Calculated properties

MnRh2Al3 (space group P4/mmm) / DFT-PBEsol / elastic stiffness constant C$_{13}$: 132.6 GPa / elastic stiffness constant C$_{33}$: 241.9 GPa / elastic stiffness constant C$_{44}$: 128.3 GPa / maximum local spin moment: 1.733 μB / Hill-averaged Poisson ratio: 0.268 / v$_L$ (polycrystal): 6.612 km s⁻¹
CaIrRuSn$_2$ (space group I-4m2) / PET-OMAD-S (machine-learned potential) (remark: without LO-TO splitting) / highest Γ-point phonon frequency: 243 cm⁻¹
CaO$_3$Pd (space group P6$_3$22) / SCAN+rVV10 (remark: doubtful) / harmonic average of the effective mass of holes over crystal directions: 3.048 m_e
HfZrTiS6 (space group Cm), +2.4% uniaxial strain along [010], other dimensions held / PET-OMAD-S+D3(BJ) (machine-learned potential) / lowest optical phonon frequency at Γ (imaginary shown as negative): 61.13 cm⁻¹
GeO$_4$Ti (space group Cmmm) / DFT-r2SCAN / Debye temperature (elastic): 783.1 K
Al$_2$La$_2$SSe$_3$ (space group Pm) / vdW-DF-C09 / conduction-band effective mass: 0.37 m_e
Cu$_4$MgSc (space group F-43m) / r2SCAN+D3(BJ)-ATM+SOC / volume per atom: 14.1 Å3/atom
K2SnNbO6 (space group Fm-3m) / DFT-PBEsol / volume per atom: 13.2 Å3/atom
AuGaZr (space group P-6m2) / DFT-r2SCAN / a: 4.344 angstrom / lattice constant c: 6.795 angstrom / volumetric mass density: 10.71 g/cc / mean distance to the closest neighbouring atom: 2.671 angstrom
KNa4CuO2Se (space group P4/mmm) / DFT (LDA) / enthalpy of formation: -1.20 eV per atom
germanium dioxide (space group Ima2), +1% axial strain in the [100] direction / DFT-r2SCAN (remark: doubtful: two programs disagree under PBEsol) / a: 11.00 angstrom / b: 8.221 angstrom / mean distance to the closest neighbouring atom: 1.737 angstrom / minimum first-shell distance around Ge: 1.728 angstrom / largest Ge–ligand distance in the first coordination shell: 1.752 angstrom
AlNiP (space group F-43m) / DFT-r2SCAN / a: 5.431 angstrom / volumetric mass density: 4.838 g/cc / mean distance to the closest neighbouring atom: 2.352 angstrom